Calculated properties

When an O atom (bonded to 3 In and 1 Zn at 1.94 to 2.25 Å) in a-InGaZnO4 (defect-free, melt-quenched sample 3) is calculated with HSE06 on r²SCAN geometries (remark: such values missed their lab check; a learned potential made the glass), the ¹⁷O quadrupole coupling constant (C_Q) is -1.61 MHz.